Simulation summary

Crystal	Space group	System	Functional	Result
HfTe5	Cmcm	-	HSE06	theoretical gap between filled and empty levels 0.022 eV
HgCdSeTe	P3m1, no. 156	-	optB86b-vdW	theoretical gap between filled and empty levels 0.000 eV
NaHf2VF11	C2/m	Br substituting for F (site 1 of 5), 1 in 22	HSE06	theoretical gap between filled and empty levels 3.714 eV; net spin moment of the cell 6 μB; largest spin moment on one atom 2.460 μB
AlIn5As3Sb3	Pm, no. 6	neutral vacancy on the As sublattice (V_As) (site 1 of 3), calculated in a cell of 24 atoms	HSE06	theoretical gap between filled and empty levels 0.000 eV